First-principles data

r2SCAN+rVV10 run on cubic Ba2Au (No. 225) finished: E_form = -0.50 eV per atom
r2SCAN+rVV10 run on tetragonal ZnBe2MoN4 (No. 82) finished: E_form = -0.73 eV per atom
r2SCAN+rVV10 run on RbK2As7 (P-1) finished: E_form = -0.44 eV per atom
DFT-PBE run on rhombohedral Zr2CoAl3 (No. 166) finished: E_form = -0.52 eV per atom
DFT (r2SCAN) run on CuIrO2 (R-3m) finished: E_form = -0.56 eV per atom
r2SCAN+rVV10 run on rhombohedral PdPt2Te4 (No. 166) finished: E_form = -0.36 eV per atom
DFT (r2SCAN) run on Li4WO5 (I4/m) finished: E_form = -2.35 eV per atom
DFT (r2SCAN) run on cubic TcAl4 (No. 229) finished: E_form = -0.18 eV per atom